| Compound | Symmetry | Functional | Remark | Formation energy referenced to the Cm phases of InGaAsSb and InGaPSb [meV/atom] |
|---|---|---|---|---|
| AsGa2In2PSb2 | Cm | vdW-DF | doubtful: it includes the strain energy of another functional's geometry | 9.226 |